Calculated properties

| Compound | Space group | System | Method | Remark | Result | measured |
|---|---|---|---|---|---|---|
| Sc2O3 (scandium(III) oxide) | Immm | - | r2SCAN meta-GGA | - | ρ 3.654 g/cc; mean distance to the closest neighbouring atom 2.109 Å; lattice constant a 3.123 Å; b 4.047 Å; c-axis lattice parameter 9.917 Å; mean bond length between the Sc site and its 6 nearest neighbours 2.121 Å | Sc2O3 (cubic, Ia-3): density 3.864 g/cm³ (298 K) |
| sodium iron oxide NaFeO3 | R-3c | - | PBEsol+DMFT | not the ground state | highest long-lived on-site d-electron moment in the paramagnetic (PM) phase 2.751 μB; maximum short-time (τ = 0) d-shell moment 3.041 μB | - |
| Ga3AlN3As | Pm | - | r2SCAN meta-GGA | without LO-TO splitting | maximum zone-center phonon frequency (no LO-TO splitting) 632 cm^-1 | - |
| calcium zirconium tin nitride Ca2ZrSnN4 | P2/m | 2 GPa | HSE12s | - | average volume per atom 12.9 Å³/atom | - |
| ScAsSe3 | P2_1/m | - | r2SCAN meta-GGA | - | calculated E_gap 0.94 eV | - |
| calcium indium aluminum sulfide CaInAlS4 | Cmcm | - | r2SCAN+rVV10 | - | average volume per atom 23.9 Å³/atom | - |
| AgTlSe | Pnma | -2.4% biaxial strain in the (010) plane | HSE06 hybrid DFT | - | calculated smallest valence-to-conduction band gap at the same k-point 1.156 eV; strain energy 4.224 meV atom⁻¹; ⟨σ_∥⟩ (tension positive) -1.161 GPa | - |
| potassium cadmium arsenide KCdAs | P4/nmm | - | evGW0@r2SCAN | - | calculated smallest valence-to-conduction band gap at the same k-point 0.906 eV | - |
| Ba-Pd-Al-In compound BaPdAlIn | R3m | - | HSE06 hybrid DFT | without LO-TO splitting | maximum zone-center phonon frequency (no LO-TO splitting) 258 cm^-1 | - |
| Ga2AsSb | P3m1 | 2 GPa | DFT (PBEsol) | - | average volume per atom 24.8 Å³/atom | - |
| lithium yttrium sulfide LiYS2 | I4_1/amd | - | mTASK | - | calculated E_gap 3.63 eV | - |
| half-Heusler TaIrGe | - | - | SevenNet-l3i5 (machine-learned potential) | - | Hill-averaged shear modulus G_H 37.67 GPa; VRH-averaged elastic modulus E 105.6 GPa; elastic modulus C11 202.5 GPa; elastic modulus C12 167.8 GPa; elastic modulus C44 62.80 GPa; isotropic Poisson ratio (VRH) 0.402 | - |
| AgInAt4 | I-4 | - | HSE06 hybrid DFT | - | calculated smallest valence-to-conduction band gap at the same k-point 2.149 eV | - |
| HgSc2Se2Te2 | C2 | biaxially strained by +1.5% in the (001) plane | r2SCAN meta-GGA | - | frequency of the lowest Γ-point optical mode (negative values denote imaginary frequencies) 22.12 cm^-1; ε_∞ (isotropic average) 7.016; direction-averaged n(0) 2.649 | - |
| silver zinc fluoride Ag2ZnF4 | I-4 | - | HISS+SOC | - | frequency of the lowest Γ-point optical mode (negative values denote imaginary frequencies) 34.67 cm^-1 | - |
| Ba2ICl3 | Cm | - | PET-OMat-S (machine-learned potential) | doubtful: it includes the strain energy of another functional's geometry | formation enthalpy -2.47 eV/atom | - |
| SrPbTeO6 | P312 | - | DFT (PBEsol) | - | θ_D from the mean sound velocity 332.9 K | - |
| Co-Cu compound CoCu5 | P4/mmm | under uniaxial strain of +1.5% in the [001] direction | r2SCAN meta-GGA | - | calculated E_gap 0.00 eV | - |
| barium thallium tantalum oxide Ba2TlTaO6 | Fm-3m | under uniaxial strain of -0.8% in the [001] direction | PET-OMat-S (machine-learned potential) | - | strain energy 0.449 meV atom⁻¹; σ_uniaxial (tensile > 0) -1.189 GPa | - |
| Cd3Hg2Zn2Te7 | R3m | - | r2SCAN meta-GGA | - | average electron effective mass 0.05 m_e | - |
| Ti2Ru3 | I4/mmm | - | r2SCAN meta-GGA | - | bulk resistivity × MFP, c direction 18.50 10⁻¹⁶ Ω m² | - |
| barium calcium phosphide BaCa2P2 | P-3m1 | - | MACE-MPA-0 (machine-learned potential) | - | average volume per atom 30.5 Å³/atom | - |
| Mg-Cu-Zn compound MgCuZn | I4mm | - | HISS | - | calculated E_gap 0.00 eV | - |
| W3S5Se | P3m1 | - | GFN1-xTB (tight binding) | doubtful: it relaxed to a cell whose proportions differ from the given one's by over 8% | calculated smallest valence-to-conduction band gap at the same k-point 1.583 eV | - |
| ZnInGaZrN4 | Pm | - | HSE06 hybrid DFT | - | frequency of the lowest Γ-point optical mode (negative values denote imaginary frequencies) 102.9 cm^-1 | - |
| zinc thallium selenide ZnTl2Se4 | I-42m | - | DFT (PBEsol) | - | average volume per atom 27.6 Å³/atom | - |
| titanium aluminum germanide TiAlGe | P-62m | - | DFT (PBEsol) | - | frequency of the lowest Γ-point optical mode (negative values denote imaginary frequencies) 102.7 cm^-1 | - |
| Sr-Zn compound SrZn | Cmcm | lattice parameters set to SrAl values | DFT (PBEsol) | - | ρ(300 K) 31.4 μΩ·cm | - |
| CsKBaMnBr6 | P3m1 | - | rSCAN | - | net spin moment 0.50 μB per atom | - |
| AgAlSiO4 | I-4 | - | DFT (PBEsol) | without LO-TO splitting | maximum zone-center phonon frequency (no LO-TO splitting) 953 cm^-1 | - |
| Ca-Mg-In compound CaMgIn | P4/nmm | 1 GPa | r2SCAN+SOC | - | electronic density of states near the Fermi level (within about 0.2 eV) 0.394 states/eV per atom | - |
| Ba-Al-Sn compound Ba2Al7Sn | P-4m2 | - | HSE06 hybrid DFT | - | formation enthalpy -0.29 eV/atom | - |